First-principles data

Zr at the coincidence interface of Mo(110) with Ti-terminated TiN(111) (most stable site, one solute atom per 0.98 nm², matched at 14:13 surface cells, rotated by 0.8°, TiN strained by 0.2% and -2.7%) was studied in DFT-r2SCAN (remark: an idealized interface, with no sites tried inside the TiN), where its shortest Zr–Mo interatomic distance involving the solute equals 2.79 Å, its shortest Zr–Ti interatomic distance involving the solute equals 2.83 Å, its shortest Zr–N interatomic distance involving the solute equals 3.63 Å, its q_Bader of the Zr solute equals 0.96 e, its m_Hirshfeld of the Zr solute equals 0.00 μ_B and its V_Voronoi of the Zr solute equals 17.5 Å^3. Within DFT-HSE06, Zn on Al's site near the interface of amorphous Al2O3 on amorphous InGaZnO4 (0.0 Å into the amorphous InGaZnO4 from interface 1, at a site bonded to 5 O) (remark: one site in one model; involves a charge at which the stack's own anions bond to each other; this method missed its lab check; includes rebonding) is found to have a mass-weighted distortion ΔQ (+1/-1) of 18.3 amu^½ Å. the reactant complex of the gas-phase ligand exchange MoH(O)2Br + AlH3 → MoH2(O)2 + AlH2Br (singlet) was studied in ωB97X-D3(BJ), where its Al–Br distance (bond formed in the reaction) equals 3.97 Å and its Al-Br Mayer bond order (bond formed by the reaction) equals 0.00. The reaction Ge-Ge + HCl → Ge-Cl + H-Ge of one molecule with one Ge-Ge bond in amorphous-phase GeSe (at one 2.47 Å bond picked as typical, with the attacked Ge bonded to 2 Se and 2 Ge, and the leaving Ge to 2 Se and 2 Ge at angles of 91°, 102° and 151° to the bond) was studied in r²SCAN+rVV10 (remark: this method missed its lab check on reaction energies; a learned potential made the glass), where its reaction energy relative to the gas-phase molecule and the pristine glass (negative = exothermic) equals 1.34 eV. Within rev-vdW-DF2, a 3-atom Zn cluster on bare MgO(100) (lowest form found, unreacted with the surface) (remark: the same calculation in r2SCAN+rVV10 missed its lab check) is found to have an Eb = [n E_adatom/slab − E_cluster/slab − (n − 1) E_slab]/n of 0.09 eV, an E_(N−1) + E1 − EN (adsorbed clusters and isolated adatom) of 0.22 eV, an excess energy per atom relative to the bulk metal of 0.85 eV and a per-atom atomisation energy of the adsorbed cluster into gas-phase atoms, leaving the clean slab of 0.25 eV. Within DFT-HSE06, the Y–vacancy complex (Y_{Hf}–Vac_{O}) in monoclinic HfO2 (space group P21/c, #14) (in its lowest form at each charge) (remark: not checked against measurements) is found to have an Ω_rel at q = 0 of 4.1 Å^3. Mo on Ag's site at the 1/2⟨110⟩ edge dislocation in Ag (space group Fm-3m) (Burgers vector 1/2⟨110⟩, line along ⟨112⟩, glide plane (111), one defect per 9.9 Å of line) was studied in DFT-PBEsol (remark: the same calculation in r2SCAN missed its lab check; only the best place tried, as it's hardly bound or is repelled), where its binding energy to the dislocation (positive = attractive) equals -0.02 eV. Within r²SCAN+rVV10//rev-vdW-DF2, CH3I adsorbed on Pt(111) (remark: the same calculation in rev-vdW-DF2 missed its lab check on binding energies) is found to have a ΔG_ads (harmonic approximation, 200 °C, 10 Pa) of -0.12 eV, a ΔG_ads (harmonic approximation, 300 °C, 10 Pa) of 0.11 eV and a ΔG_ads (harmonic approximation, 400 °C, 10 Pa) of 0.33 eV. Within PBE0-D3(BJ)//ωB97X-D3(BJ), the protolytic elimination of HF from SiF4 + HN(CH3)2 to form SiF3N(CH3)2 in the gas phase (remark: the same calculation in ωB97M-V missed its lab check on activation energies) is found to have an enthalpy of activation at 298 K (singlet pathway, from separated reactants) of 75.3 kJ mol⁻¹. Randomly placed In atoms on Ru sites in Ru (space group P63/mmc) (12.0 per 100 lattice sites) was studied in LDA on PBEsol geometries, where its g(EF), electronic density of states per atom at the Fermi level equals 0.90 states/(eV atom). Within RPBE//rev-vdW-DF2, NH on Ir(100) (1.19 nm² cell) is found to have an integral formation energy per adsorbate at 13.4 nm⁻², NH3(g)/H2(g) references of 0.97 eV. the gas-phase abstraction Cu(acac)2 + O → Cu(CH3C(O)CHC(CH2)O)(acac) + OH (acac: acetylacetonate) was studied in ωB97X-D3(BJ), where its ΔS_rxn at 298 K and 1 bar equals 28.5 J/(mol K) and its change in zero-point energy on reaction equals -12.7 kJ mol⁻¹. Within harmonic transition-state theory on r²SCAN+rVV10//rev-vdW-DF2, the reaction Hf(CH3)(Cp)* → Hf(Cp)* + CH3* on Si-terminated HfSi(210) (axes b < c < a) (remark: the same calculation in rev-vdW-DF2 missed its lab check on barriers) is found to have a log10 of the forward rate constant in s⁻¹ at 200 °C of -3.8, a log10 of the forward rate constant in s⁻¹ at 300 °C of -0.9, a log10 of the forward rate constant in s⁻¹ at 400 °C of 1.2 and a common logarithm of the rate constant of the back reaction in s⁻¹ per site, at 300 °C and unit coverages of 9.2. CuBe (space group Pm-3m, #221) (in tension along [110], other stresses relaxed) was studied in DFT-r2SCAN, where its lowest vibrational frequency of a small supercell strained 5% in tension (rigid translations removed, imaginary shown as negative) equals 1.62 THz. An O atom (bonded to 3 Ga; 3.77 Å from the defect) at an O vacancy holding one H (charge -1; as H on metal; the missing O was bonded to 3 Ga; nearest metals Ga at 1.9 Å, Ga at 1.9 Å, Ga at 2.0 Å, Ga at 2.6 Å and Ga at 3.2 Å) in amorphous Ga2O3 was studied in DFT-r2SCAN (remark: not checked against measurements; a learned potential made the glass; metals trap two of the electrons; without the cell's charged background, about 0.2 eV higher per unit of positive charge; with the core hole its sign may differ), where its O 1s binding energy shift without final-state effects, relative to the O average in the defect-free film equals 0.02 eV and its O 1s binding energy shift in the initial-state approximation, relative to the same atom without the defect equals -0.24 eV. an individual Ge atom on the (0001) surface of Os was studied in RPBE (remark: the same calculation in r2SCAN+rVV10 missed its lab check on barriers), where its Ed (hopping, easiest direction) equals 0.221 eV.